DFT results

compound  symmetry  functional  remark  formation energy per atom [eV per atom]  measured
NiCo$_{2}$  P$\bar{3}$m1  DFT-LDA  doubtful: it includes the strain energy of another functional's geometry  0.0  -
Ga$_{2}$CuTa  P4/mmm  RPA@r2SCAN  -  -0.2  -
Ni$_{5}$Si$_{2}$  C2/c  r2SCAN meta-GGA  -  -0.4  Ni5Si2 (P321): formation enthalpy -302 kJ/mol, or -0.447 eV/atom (298 K)
ordered Al$_{2}$Si$_{1.5}$Ge$_{0.5}$O$_{7}$  R$\bar{3}$m  MACE-MPA-0 (machine-learned potential)  -  -2.6  -
ZnCd$_{2}$Sc  Fm$\bar{3}$m  r2SCAN meta-GGA  -  -0.2  -
ordered Sn$_{0.5}$Ge$_{0.5}$SSe  Cm  PET-MAD-S 1.6+D3(BJ) (machine-learned potential)  -  -0.4  -
AlMg$_{2}$SrGe  I4mm  PET-MAD-S 1.6 (machine-learned potential)  -  -0.4  -
Tl$_{6}$PtSr  P4/mmm  r2SCAN meta-GGA  -  -0.1  -
W$_{2}$B$_{3}$  Cmcm  r2SCAN+rVV10  -  -0.2  -
ordered K$_{0.25}$Rb$_{0.75}$I  Cmmm  r2SCAN meta-GGA  -  -1.8  -
V6PdPt  Pm-3  OFR2  -  -0.3  -
Ni$_{3}$FeB$_{4}$  Pmm2  GGA-PBEsol  -  -0.3  -